formula, symmetry, case, functional, remark, result
amorphous Si3N4 with 4.3 NH2 and 4.3 NH per nm², -, "band of the wag of NH2 bonded to Si (one mode per cell), 1.2 nm² cell", rev-vdW-DF2, "such values missed their lab check in r2SCAN+rVV10; one small patch, and a learned potential made the glass; less sure, as it couples to atoms that were held", harmonic frequency 664 cm⁻¹
otherwise H-covered Si(001)-2×1, -, "band of the bend of SiH bonded to two Si (the higher in wavenumber of 2 such; one mode per cell) at the reacting site after the step Cl* + H* → HCl(g) (with both atoms from the first of two neighbouring top atoms that aren't dimerised (SiH-Cl and SiH-H); each site atom also has an outer H), 2.4 nm² cell", r2SCAN+rVV10, the product may have lower forms, harmonic frequency 655 cm⁻¹; harmonic frequency with H replaced by D 495 cm⁻¹
alpha-cristobalite SiO2 (101) surface carrying 4.9 × 10¹⁴ single silanols/cm², -, "band of the antisymmetric C-H stretch of CH3 bonded to N (the lower in wavenumber of 2 such; 3 modes per cell) at the reacting site after the step O-Hf(C5H5)(NMe2)2* → O-HfH(C5H5)(NMe2)* + MeN=CH2 (earlier: HfCp(NMe2)3 binds at O-H and loses NMe2 as HNMe2), 1.6 nm² per periodic cell", r2SCAN+rVV10, such values missed their lab check in r2SCAN+rVV10; the product may have lower forms, intensity-weighted ⟨ν̃_harm⟩ 3027 cm⁻¹; anharmonic wavenumber estimated from a Morse potential 2898 cm⁻¹; harmonic frequency with H replaced by D 2240 cm⁻¹
monoclinic HfO2, P21/c, "interstitial H next to interstitial O, charge +1, at a 3-fold site of O, C1 symmetry, local vibrational mode: the 3rd highest of 4, mainly a stretch of O-O", DFT-r2SCAN, "its lab check passed, but had no case like this", harmonic vibrational frequency 895 cm⁻¹; harmonic wavenumber after ¹⁶O → ¹⁸O isotopic substitution of the defect's oxygen 871 cm⁻¹; harmonic wavenumber ν̃ with oxygen-18 substituted for one oxygen-16 atom at a distance of 1.49 Å from the defect's oxygen 871 cm⁻¹